amorphous 4:2:3 indium-gallium-zinc oxide, In atom (bonded to 5 O; 3.83 Å from the defect) at an O vacancy holding one H (charge +1; as H on metal; the missing O was bonded to 3 In; nearest metals In at 2.0 Å, In at 2.5 Å, Zn at 2.8 Å, In at 2.9 Å and In at 3.3 Å); r2SCAN meta-GGA (remark: such values missed their lab check, which had only other elements; a learned potential made the glass); nuclear quadrupole interaction constant C_Q(¹¹⁵In): 353 MHz; asymmetry parameter of the nuclear quadrupole interaction: 0.28
surface-bound NH on the (10-11) facet of ruthenium, 0.93 nm² surface supercell; optB88-vdW//rev-vdW-DF2; ΔEf per adsorbate at 1.1 nm^-2 vs. NH3(g) and H2(g), mean: -0.95 eV; ΔEf per adsorbate at 4.3 nm^-2 vs. NH3(g) and H2(g), mean: -0.86 eV; ΔEf per adsorbate at 7.6 nm^-2 vs. NH3(g) and H2(g), mean: -0.72 eV; ΔEf per adsorbate at 9.7 nm^-2 vs. NH3(g) and H2(g), mean: -0.56 eV; ΔEf per adsorbate at 10.8 nm^-2 vs. NH3(g) and H2(g), mean: -0.45 eV; ΔEf per adsorbate at 11.9 nm^-2 vs. NH3(g) and H2(g), mean: -0.27 eV
gadolinium-doped ZrO2 in the polar Pca2_1 phase, Gd on 6.25% of cation sites with compensating V_O on 1.56% of O sites, (001) layer strained biaxially by -3%, random alloy modelled by a single Zr30Gd2O63 SQS, no domain walls, long axis as 1 and polarization direction as 3, fluorite taken as the nonpolar reference; DFT (PBEsol) (remark: not checked against measurements); elastic stiffness constant C11: 393 GPa; elastic stiffness constant C22: 383 GPa; elastic stiffness constant C33: 423 GPa; elastic stiffness constant C23: 165 GPa; elastic stiffness constant C13: 135 GPa; elastic stiffness constant C12: 212 GPa
nonpolar orthorhombic Pbcn polymorph of HfO2 at an In cation fraction of 6.25% and a compensating O-vacancy site fraction of 1.56%, fully relaxed Hf30In2O63 supercell, one special quasi-random structure; DFT (PBEsol) (remark: not checked against measurements); total energy difference with respect to the polar Pca2_1 polymorph: 71.4 meV per formula unit
wurtzite GaN co-doped with Mg (16.7% of cation sites) and Zr (16.7% of cation sites), (0001) layer biaxially strained by 0%, one Ga32Mg8Zr8N48 quasirandom cell, no configurational averaging; r2SCAN+rVV10; mean in-plane Born effective charge of N (plane normal to c): -2.76 e; mean Born dynamical charge of N along [0001] or [001] (c axis): -2.92 e
pair of neutral La atoms in vacuum, lowest electronic state found, head-on collision, vs. center-of-mass energy; scalar-relativistic CCSD(T) (remark: not checked against measurements; less sure, as one determinant describes the pair poorly); apsis of the collision at 100 eV: 1.350 Å
amorphous InGaZnO4 of low density (5.24 g/cm³), In atom (bonded to 5 O and 1 H; to 5 O without the defect; 1.94 Å from the defect) at an O vacancy holding one H (charge +1; as H on metal; the missing O was bonded to 1 In, 1 Ga and 1 Zn; nearest metals Zn at 1.8 Å, In at 2.0 Å, Ga at 2.8 Å, Zn at 3.0 Å and Zn at 3.3 Å); r2SCAN meta-GGA (remark: such values missed their lab check, which had only other elements; a learned potential made the glass; the structure isn't a minimum in HSE06); nuclear quadrupole interaction constant C_Q(¹¹⁵In): -185 MHz; asymmetry parameter of the nuclear quadrupole interaction: 0.47
SiO2 in a low-density amorphous state, one Ar atom, in the ring of 8 Si and 8 O forming one cell's limiting constriction, whose centre lies 2.36 Å from the nearest atom of the undistorted network, shortest contact 2.73 Å for Ar···O; transition-state theory on r2SCAN+rVV10 (remark: not checked against measurements; the glass is a bond-switching model; uncertain by an order of magnitude or more; a real film may be far more permeable); log10 of that cell's dilute-gas permeability in mol/(m s Pa) at 25 °C: -25.4; log10 of that cell's dilute-gas permeability in mol/(m s Pa) at 200 °C: -21.2; log10 of that cell's dilute-gas permeability in mol/(m s Pa) at 400 °C: -19.0; log10 of that cell's dilute-gas permeability in mol/(m s Pa) at 900 °C: -16.8
an interstitial O2 molecule in amorphous Ga2O3, at a site beside a void where it rests at charge 0 as a triplet O2 molecule, with O bonded to no metal, and O bonded to no metal; HISS (remark: a learned potential made the glass; not checked against measurements, and a related check on crystals missed; one site in one model); (0/2-) thermodynamic transition level below the conduction band edge: 0.94 eV; (0/-) thermodynamic transition level below the conduction band edge: 0.66 eV; (-/2-) thermodynamic transition level below the conduction band edge: 1.22 eV
gaseous RhClBr, name: bromochlororhodium; PBE0-D3(BJ)//ωB97X-D3(BJ) (remark: not checked against measurements); vertical IE: 9.73 eV; electron affinity (vertical): 3.15 eV; EA_ad: 3.24 eV; first VDE of the corresponding monoanion: 3.36 eV
hydroxylated (-111) face of monoclinic-phase HfO2 bearing 2.3 terminal and 2.3 bridging OH groups per square nanometer, O atom (in C9H17HfN2O3; bonded to 2 O) of the adsorbed product of the step O-Hf(C5H5)(NMe2)2* + O3 → O-Hf(C5H5)(NMe2)(NMeCH2-OOOH)* (earlier: HfCp(NMe2)3 binds at O-H and loses NMe2 as HNMe2), adsorbed at a surface density of 0.76 × 10¹⁴ per cm²; PBEsol ΔSCF on r2SCAN+rVV10 geometries (remark: not checked against measurements; the product may have lower forms; less sure, as electrons probably drifted into a level that the hole pulls down); core-level O 1s binding-energy shift (relative to O bonded to 2 O in gaseous O3): -7.37 eV
first transition state in the aqueous cleavage of the Si-O bond of Si(NH2)3-OSiH3 (a cluster model of silicon oxynitride) by water (helped by H3PO4), 3 further explicit waters, etchant at 1 mol/L, associative path; at this point: Si-O forms; B3LYP-D4/C-PCM; Si–O(leaving group) distance: 1.657 Å; magnitude of the imaginary vibrational frequency: 99 1/cm; internuclear distance of the nascent Si–O bond: 2.305 Å; attack angle relative to the bond to the leaving group: 175 deg
monoclinic CuAl (C2/m, monoclinic), randomly placed Al atoms on Cu sites, Cu-site fraction 24%, overall site fraction 12.0/100, no phonons, direction-averaged; LDA + Kubo-Greenwood on PBEsol geometries (remark: not checked against measurements); residual electrical resistivity: 41.0 uOhm cm; residual resistivity per unit defect concentration: 3.4 μΩ cm per % of sites
wurtzite AlN co-doped with Ca (16.7% of cation sites) and Si (16.7% of cation sites), (0001) layer biaxially strained by -1%, one Al32Ca8Si8N48 quasirandom cell, no configurational averaging; r2SCAN meta-GGA (remark: not checked against measurements); c-axis longitudinal speed of sound under open-circuit conditions: 9.65 km/s
Cu2O(100) slab with 5.6 bridge-bonded OH per nm² (native Cu oxide model), reaction Ru(tmm)(CO)3 → Ru(tmm)(CO)2* + CO (Ru(tmm)(CO)3 = tricarbonyl(trimethylenemethane)ruthenium) at a full inhibitor layer of aniline (bound by aniline + OH* → C6H6N* + H2O; 4.2 per nm²), less one molecule per cell,, 1.43 nm² periodic slab, gas held at 10 Pa; transition-state theory on HSE06-D3(BJ)//r2SCAN+rVV10 (remark: not checked against measurements; from a constrained structure, not a true saddle; with estimated vibrations); Arrhenius activation energy at 250 °C, relative to the adsorbed state: 2.35 eV; log10 k_fwd (k_fwd in s⁻¹, adsorbed reactant) at 250 °C: -10.3; log10(k_rev/s⁻¹) at 250 °C: 11.9; decadic logarithm of the reaction probability per incident molecule at 250 °C: -22.4
bare, unpassivated (0001) surface of the α polymorph of Al2O3, O atom (in C5HF6O2; bonded to C, and to Al of the surface; one of 2 alike) of reacted hexafluoroacetylacetone (enol) (split into C5HF6O2 (on Al) and H (on O)), adsorbed at a surface density of 0.73 × 10¹⁴ per cm²; r2SCAN ΔSCF on r2SCAN+rVV10 geometries (remark: not checked against measurements; other products may be lower); initial-state part of the O 1s shift (relative to O bonded to C in gaseous Hhfac): 0.45 eV